Calculated properties

| Compound | Symmetry | Case | Theory | Result |
|---|---|---|---|---|
| orthorhombic TiMoCoAl | Pmmm, no. 47 | -1.5% (010) biaxial strain | r2SCAN+rVV10 | D(E) averaged from about 0.2 eV below to about 0.2 eV above E_F 1.023 states/eV per atom; average electron speed at the Fermi level 3.152 10⁵ m/s; strain-induced change in total energy 6.520 meV atom⁻¹; ⟨σ_∥⟩ (tension positive) -5.027 GPa |
| Mn6ZnSnC2 | P4/mmm | - | MACE-MPA-0 (machine-learned potential) | volume 12.0 Å3/atom |